{"compound": "HfTiFe3As2", "space_group": "R3m", "system": "1 + 1 superlattice", "method": "DFT-r2SCAN", "conduction-band effective mass [m₀]": 1.31}
{"compound": "CsRbAg2Cd2Se4", "space_group": "P-4m2", "system": "2 + 2 superlattice", "method": "DFT-PBEsol", "conduction-band effective mass [m₀]": 0.13}
{"compound": "wurtzite-derived Mg2SbN3", "space_group": "Cmc21", "method": "DFT-r2SCAN", "conduction-band effective mass [m₀]": 0.23}
{"compound": "In2SeSH2", "space_group": "Pm", "system": "2 + 2 superlattice", "method": "HSE06+D3", "conduction-band effective mass [m₀]": 0.29}
{"compound": "monoclinic Br4Cl2Cs2GeSn", "space_group": "No. 8", "system": "periodic 2/2 multilayer", "method": "DFT-r2SCAN", "remark": "doubtful: the result may owe much to the strain of another method's geometry", "conduction-band effective mass [m₀]": 0.32}
{"compound": "Hg2Mg4S2Te3Se", "space_group": "Cm", "method": "TASK", "conduction-band effective mass [m₀]": 0.17}
{"compound": "CsRbZn2Sb2", "space_group": "P-3m1", "method": "DFT-r2SCAN", "conduction-band effective mass [m₀]": 0.07}
{"compound": "matlockite-type BaFI", "space_group": "P4/nmm", "method": "DFT (LDA)", "conduction-band effective mass [m₀]": 0.42}
{"compound": "trigonal C2CdHgN4", "space_group": "No. 164", "system": "periodic 3/3 multilayer", "method": "DFT-r2SCAN", "conduction-band effective mass [m₀]": 1.07}
{"compound": "orthorhombic AlGaTe3", "space_group": "No. 44", "system": "periodic 1/1 multilayer", "method": "DFT-r2SCAN", "conduction-band effective mass [m₀]": 0.35}
{"compound": "tetragonal ordered Mg0.5Zn0.5Se", "space_group": "No. 113", "system": "periodic 2/2 multilayer", "method": "GLLB-SC", "conduction-band effective mass [m₀]": 0.21}
{"compound": "trigonal Ag2AlGaO4", "space_group": "No. 164", "system": "periodic 1/1 multilayer", "method": "DFT-r2SCAN", "conduction-band effective mass [m₀]": 0.41}
{"compound": "V2CoIrNi2Si6", "space_group": "Pm", "system": "1 + 1 superlattice", "method": "DFT-r2SCAN", "remark": "doubtful: the gap is so narrow that the bands may be inverted", "conduction-band effective mass [m₀]": 4.39}
{"compound": "monoclinic AlCu2GaO4", "space_group": "No. 13", "system": "periodic 2/2 multilayer", "method": "DFT-HSE06", "conduction-band effective mass [m₀]": 0.55}
{"compound": "tetragonal Al2MgSe4", "space_group": "No. 111", "method": "DFT-PBEsol", "conduction-band effective mass [m₀]": 0.21}
{"compound": "rhombohedral GaIrRuTi", "space_group": "No. 166", "system": "periodic 2/2 multilayer", "method": "DFT-PBEsol", "conduction-band effective mass [m₀]": 0.94}